DFT results

crystal, case, method, remark, "dopant–vacancy pair binding energy, adjacent Ta vacancy, positive if attractive [eV]"
Sb atom occupying an Ta site in amorphous Ta4N, mean over sites, PBEsol on r2SCAN geometries, not checked against measurements; a learned potential made the glass; some hops differ from the host atom's; only 2 sites gave a value; sites were chosen for an easy hop of the host's atom, 0.23